Calculated properties

gaseous Al(NEtMe)2, name: bis(ethylmethylamido)aluminium by binary-encounter-Bethe (BEB) theory on G0W0 levels//ωB97X-D3(BJ) (remark: not checked against measurements) → position of the maximum in the electron ionisation cross-section 70 eV
hydrogen interstitial near the heterointerface of an amorphous Al2O3 film on amorphous SiO2, 0.7 Å into the amorphous SiO2 from interface 1, bonded to 1 O at charge +1, bonded to 2 Al at charge -1 by r2SCAN meta-GGA (remark: one site in one model; its depth differs with its charge; the same calculation in HSE06 missed its lab check) → +1/-1 CTL referenced to the VBM of amorphous Al2O3 2.76 eV
CoCp(CO)2 adsorbed on W(110), with half a layer of O in threefold hollows (2×1), coverage 0.88 per nm², intact by vdW-DF2 (remark: at best metastable, as a reacted form is lower in r2SCAN+rVV10) → shortest C_ads–W_surf bond distance 2.26 Å
the aqueous cleavage of the Ge-O bond of GeF3-OSi(OH)3 (a cluster model of a silicate of Ge) by HF with H3O⁺, 3 further explicit waters, etchant at 1 mol/L, its parts already together, associative path by LC-ωPBE-D3(BJ)/SMD//B3LYP-D4 (remark: this method missed its lab check) → Gibbs energy of activation at 25 °C taken as the largest increase from the reactants or any preceding minimum 36.9 kJ/mol, lg(k/s⁻¹) per bond from Eyring theory at 25 °C and c(preassociated etchant) = 1 mol/L 6.3
hydroxylated anatase TiO2(001), with 4.7 terminal OH per nm², reaction O-H* + (O)2Ti(NMe2)2* → (O)3Ti(NMe2)* + HNMe2 (later ligand exchange; following O-H* + Ti(NMe2)4 → O-Ti(NMe2)3* + HNMe2 and then O-H* + O-Ti(NMe2)3* → (O)2Ti(NMe2)2* + HNMe2; the grafted Ti is bonded to two O of the surface), 1.28 nm² cell by HSE06-D3(BJ)//r2SCAN+rVV10 (remark: not checked against measurements; other bonds change too; the proton has already passed before the step; the starting fragment isn't quite the equation's) → E_rxn to fully separated products 0.76 eV, pre-desorption reaction energy (to adsorbed products) -0.70 eV, energy required to desorb the gaseous product 1.46 eV
amorphous In-Ga-Zn oxide (In:Ga:Zn = 2:1:3), O atom (of a hydroxyl; neighbours Zn at 2.05 Å (which has 4 O), In at 2.20 Å (6 O), In at 2.50 Å (6 O); H at 0.970 Å; 0.97 Å from the defect) at interstitial H (charge +1; as a hydroxyl; nearest metals Zn at 2.4 Å, In at 2.5 Å, Zn at 2.7 Å, In at 2.7 Å and Ga at 3.0 Å) by r2SCAN meta-GGA (remark: such values missed their lab check; a learned potential made the glass; includes a lasting rearrangement of the glass) → ¹⁷O quadrupolar coupling constant C_Q -6.13 MHz, EFG asymmetry parameter η 0.19
wurtzite ZnO (P63mc), Ga on Zn's site next to a vacancy of O, net spin 1 μB at charge +2 and 0 μB at charge +1 by HISS (remark: one charge is never the lowest (negative U); the pair isn't bound at some charges; such values missed their lab check) → reorganisation energy λ for q = +2, starting at the q = +1 equilibrium geometry 1.29 eV, electron–phonon coupling strength (Huang–Rhys factor) in charge state +2, from the geometry of charge state +1 73, effective vibrational quantum ħΩ at charge +2 along the generalized coordinate Q between charge states +2 and +1 16 meV, reorganisation energy λ for q = +1, starting at the q = +2 equilibrium geometry 1.24 eV, electron–phonon coupling strength (Huang–Rhys factor) in charge state +1, from the geometry of charge state +2 58, effective vibrational quantum ħΩ at charge +1 along the generalized coordinate Q between charge states +2 and +1 19 meV
non-crystalline In–Ga–Zn oxide with [In]:[Ga]:[Zn] = 5:1:6, metal with a share of the trapped electrons at an O vacancy holding one H (charge -1; with two electrons trapped on metals) by LAK on r2SCAN geometries (remark: such values missed their lab check; a learned potential made the glass; most sites may ionize in a larger cell; most sites are probably less stable than at charge +1) → maximum magnitude of C_Q(⁷¹Ga) over 5 such Ga sites 50.4 MHz, 1σ spread in the absolute ⁷¹Ga quadrupole coupling constant C_Q across 5 sites where the atom is Ga 13.9 MHz
SiH2F(a) → SiHF(a) + H(a) on CoSi2(110)-Co/Si by harmonic transition-state theory on optB88-vdW//rev-vdW-DF2 (remark: the same calculation in rev-vdW-DF2 missed its lab check on barriers) → log₁₀ of the forward rate constant kf (s⁻¹) at 200 °C 12.3, log₁₀ of the forward rate constant kf (s⁻¹) at 300 °C 12.5, log₁₀ of the forward rate constant kf (s⁻¹) at 400 °C 12.6, log10 kb (s⁻¹ per site, unit coverages) at 300 °C 13.0
the gas-phase dissociative ionization e⁻ + P(iPr)3 → P(iPr)2⁺ + iPr + 2 e⁻ by r2SCAN-D4//ωB97X-D3(BJ) (remark: not checked against measurements) → thermochemical reaction threshold ΔE(0 K) 9.58 eV
pristine monoclinic ZrO2(-111), Si atom (in Cl3Si; bonded to 3 Cl, and to Zr of the surface) of the adsorbed product of the step SiCl3* → SiCl2* + Cl* (earlier: Si2Cl6 dissociates at its bond to SiCl3; SiCl3 = trichlorosilyl), coverage 0.75 per nm² by HSE06 ΔSCF on r2SCAN+rVV10 geometries (remark: its lab check passed, but had no case like this; the product may have lower forms) → Si 2p3/2 BE (vs. E_vac of the adsorbate-free surface, one-point calibration to experiment) 106.56 eV
dissociation of adsorbed NiCl2 into adsorbed NiCl and Cl on Al/Ni-terminated NiAl(110) at a preadsorbed Ni coverage of 22.4 nm⁻², 0.94 nm² cell by r2SCAN+rVV10//rev-vdW-DF2 (remark: the same calculation in rev-vdW-DF2 missed its lab check on clean surfaces' barriers; the surface itself rearranges; may include the slab's own magnetism; the layer rearranges into a higher form than its reference, and a lower one may exist; an adsorbed state may be short-lived; the layer rearranges into a lower form than its reference; the saddle has no imaginary mode on a rigid slab; the program warned about an electronic state; the saddle is mainly another motion than the bond's breaking) → reverse Ea relative to isolated adsorbed products 0.11 eV
alpha-quartz SiO2 (P3221), S on O's site next to a vacancy of O, charge +1, spin 1/2, about C1 symmetry, nucleus: Si with 2 O at 1.61 to 1.63 Å and 1 S at 2.10 Å, with the most spin by PBEsol on HSE06 geometries (remark: this charge is never the stable one; the isotropic part lacks core polarization) → A_iso(²⁹Si) -984 MHz, anisotropic part b of the silicon-29 hyperfine interaction (where A∥ = a + 2b) -54.1 MHz
a-GaZnO (Ga:Zn = 5:1), Ga atom (neighbours O at 1.89, 1.95, 1.95, 1.99 and 2.02 Å; nearest metal Ga at 2.92 Å; 1.82 Å from the defect) at an O vacancy (charge +2; the missing O was bonded to 3 Ga; nearest metals Ga at 1.8 Å, Ga at 1.9 Å, Ga at 2.6 Å, Ga at 3.2 Å and Ga at 3.3 Å) by LAK ΔSCF on r2SCAN geometries (remark: not checked against measurements; a learned potential made the glass; includes a lasting rearrangement of the glass; without the cell's charged background, about 0.2 eV higher per unit of positive charge) → Ga 2p chemical shift in binding energy, referenced to the average of all Ga sites in the defect-free film 0.39 eV
wurtzite GaN (P63mc, No. 186), Pb replacing Ga (PbGa), charge -1, atom: Pb with 4 N at 2.33 to 2.41 Å, part of the defect by r2SCAN meta-GGA → Pb Bader charge q (ground state) 1.05 e
hydrolysis of the Si–O bond of Si(OH)3-OH in aqueous solution, 4 further explicit waters, in pure water, associative path by ωB97M-V/SMD//B3LYP-D4 (remark: this method missed its lab check) → gas-phase electronic term ΔE‡_gas of the Gibbs energy of activation at 25 °C -4.3 kJ/mol, solvation contribution to the Gibbs free energy of activation (implicit solvent, 25 °C) 19.0 kJ/mol, ZPE correction to the activation free energy at 25 °C 17.6 kJ/mol, thermal enthalpy contribution to ΔG‡ at 25 °C -7.3 kJ/mol, entropic barrier −TΔS‡ at 25 °C 63.0 kJ/mol
clean Al(111) surface, band of the symmetric Al-N stretch of N bonded to two Al and two C (mixed with the motion of the slab's own bonds; one mode per cell) at the reacting site after the step SiMe3* → SiMe2* + Me* (earlier: SiMe3(NMe2) dissociates at its bond to NMe2), 1.1 nm² cell by rev-vdW-DF2 (remark: the product may have lower forms) → average length of the stretching bonds 2.009 Å
SiCl3 on Ni-terminated δ-Ni2Si(100) (b < a < c setting) with 3.8 SiCl nm⁻² preadsorbed, 1.05 nm² cell by rev-vdW-DF2 → smallest bond length between Si of the adsorbate and Ni of the surface 2.22 Å, smallest bond length between Cl of the adsorbate and Ni of the surface 2.27 Å, longest intra-adsorbate Cl-Si bond length 2.21 Å
Pca2₁ HfO2 with 6.25% La on cation sites, compensated by vacancies on 1.56% of O sites, clamped to the polar phase's (111) plane at -1% biaxial strain, in its own lowest orientation, one quasi-random Hf30La2O63 cell by HSE06 on r2SCAN+rVV10 geometries (remark: not checked against measurements) → energy difference from the polar Pca2_1 film, E − E_film(Pca2_1) 0.0 meV per formula unit
CH2CH adsorbed on Al-terminated Ni2Al3(10-11) by optB88-vdW//rev-vdW-DF2 (remark: the same calculation in rev-vdW-DF2 missed its lab check) → E_form using CH4 gas and H2 gas as references 1.45 eV
non-crystalline In–Ga–Zn oxide with [In]:[Ga]:[Zn] = 2:3:1, hydroxyl's O at interstitial H (charge +1) by LAK with a full core hole on r2SCAN geometries (remark: such values missed their lab check; a learned potential made the glass; some sites aren't minima in HSE06; some sites include a lasting rearrangement of the glass) → O K-edge XAS center-of-mass shift vs. the same atom with no defect (avg. of 34 sites) 0.95 eV, change in centroid energy of an atom's O K-edge absorption on introducing the defect, lowest of 34 sites 0.44 eV, change in centroid energy of an atom's O K-edge absorption on introducing the defect, highest of 34 sites 1.65 eV, O K-edge NEXAFS centroid shift scatter (1σ, N = 34 sites) 0.29 eV, O K-edge XAS centroid shift versus the same atom in the defect-free cell, averaged over 4 sites with 2 Ga neighbours 0.92 eV, average shift in the center of gravity of the O K-edge absorption relative to the same atom without the defect (3 sites with 2 In and 1 Zn nearest neighbors) 1.14 eV
4H-SiC, Cl replacing C adjacent to vanadium replacing Si, 4H polytype, charge -1, spin 3/2, on the hexagonal site of C and the hexagonal site of Si, about Cs symmetry, nucleus: C with 4 Si at 1.87 to 1.89 Å, 3.3 Å from the atom with the most spin by HSE06 hybrid DFT → ¹³C isotropic hyperfine parameter a_iso 6.22 MHz, ¹³C anisotropic hyperfine parameter b (A∥ = a + 2b) 1.09 MHz, net unpaired spin inside the atomic Voronoi polyhedron 0.029 electrons, net s-electron spin within the atom's projector augmented-wave sphere 0.003 electrons, p-projected spin magnetization within the atom's PAW sphere 0.009 electrons
gas-phase dissociative ionization e⁻ + Hf(OMe)4(NMe3) → Hf(OMe)3(NMe3) + OCH3⁺ (rearranged) + 2 e⁻ by B2GP-PLYP-D3(BJ)//ωB97X-D3(BJ) (remark: not checked against measurements) → thermochemical reaction threshold ΔE(0 K) 12.42 eV
a-GaZnO (Ga:Zn = 1:2), O atom (bonded to 1 Ga and 2 Zn at 1.84 to 1.92 Å), defect-free, quenched sample 6 by HSE06 on r2SCAN geometries (remark: such values missed their lab check; a learned potential made the glass) → ¹⁷O quadrupolar coupling constant C_Q 3.97 MHz